DFT results

| formula | system | theory | remark | ΔE$_B$(Ga 2p3/2) relative to the substrate line [eV] |
|---|---|---|---|---|
| amorphous InGaZnO$_4$ bearing 6.9 OH groups per square nanometer | surface Ga atom (bonded to H and 3 O; 1.0 Å below the adsorbate-free surface's top heavy atom) beside reacted SiH(NMe2)3 (split into C6H18N3Si (on O) and H (on Ga)), areal coverage of 0.86 per square nanometer | PBEsol ΔSCF on r2SCAN+rVV10 geometries | its lab check passed, but had no case like this; one small patch, and a learned potential made the glass; the surface is metastable, as it has a lower form; other products may be lower | 0.27 |